Simulation summary

quadruple perovskite Mn4Cu3LaO12; r2SCAN+U; absorption of a small sphere in water (400 to 700 nm): 7.5 μm²/μm³; absorption of a small sphere in water (700 to 1350 nm): 4.6 μm²/μm³
Rh4Ru (I4/m); r2SCAN; elastic constant (C16): -37.3 GPa
Rh4Y2Ge3Sb (P-4m2); r2SCAN; plasma frequency: 3.97 eV; rms Fermi velocity: 5.19 ×10⁵ m/s; resistivity times mean free path: 16.8 ×10⁻¹⁶ Ω m²; lowest plasma frequency: 2.73 eV; highest plasma frequency: 4.46 eV; resistivity times mean free path along best axis: 13.4 ×10⁻¹⁶ Ω m²
Y3Ga2 (P4/mbm); r2SCAN; unscreened plasma energy of free electrons: 2.20 eV; least unscreened plasma energy over polarisations: 1.95 eV; lowest plasmon: 13.32 eV; plasmonic quality −ε1/ε2 at 633 nm: 0.65; sunlight absorbed by an opaque piece: 44 %; daylight through a 10 nm film: 44 %